DFT results

At the r2SCAN meta-GGA level, lanthanum scandate (P3m1) shows a conduction-band effective mass of 1.03 m0. According to r²SCAN+D4, CuHFCl (R3m) (+1% biaxial strain in the (0001) plane) has a conduction-band effective mass of 0.39 m0. At the mBJ level, laffittite (AgHgAsS3) (+1% biaxial strain parallel to (001), zero out-of-plane strain) shows a conduction-band effective mass of 0.55 m0. According to DFT (PBE), α-calcium pentafluoroaluminate has a conduction-band effective mass of 0.57 m0. According to PBE+U, ordered Ba0.5Sr0.5Hf0.5Ti0.5O3 (Pmmm) has a conduction-band effective mass of 0.68 m0. At the DFT (PBE) level, Lu2ScAlO6 (P4/mmm) shows a conduction-band effective mass of 0.46 m0. According to DFT (PBEsol), Sr6GaN5 (P63/mcm) (remark: doubtful: the gap is so narrow that the bands may be inverted) has a conduction-band effective mass of 0.29 m0. According to DFT (PBE), Ca3ZrSn2O9 (Cmmm) has a conduction-band effective mass of 0.30 m0. According to PBE+D3(BJ), Zr3S5Se (P3m1) has a conduction-band effective mass of 0.56 m0. At the DFT (PBEsol) level, LuTaO4 (P-4m2) (remark: doubtful) shows a conduction-band effective mass of 0.67 m0. According to DFT (PBE), wurtzite magnesium telluride ((0001) in-plane biaxial strain of +0.5%) has a conduction-band effective mass of 0.17 m0. At the DFT (PBEsol) level, In2Ga3Al3N8 (Pm) (-3% biaxial strain in the (001) plane) shows a conduction-band effective mass of 0.20 m0.